Simulation summary

crystal & space group & case & method & isomer shift of ⁵⁷Fe [mm/s] \\
\hline
W8Fe2Al & I4/mmm & element: Fe & r2SCAN, calibrated & 0.12 \\
L12 FeNi$_3$ & - & element: Fe & r2SCAN, calibrated & -0.06 \\